Computed values

formula, symmetry, case, functional, result
Fe4Pt3Pd2, #12, "(100) face, film thickness 8.0 Å", HSE12s, net magnetic moment 1.7 μB/atom
Hf8Al2C3N3, #164, "As_N center (site 2 of 2), on 1 of 9 sublattice sites", r²SCAN, density of states within about 0.4 eV of the Fermi level 0.262 states/eV per atom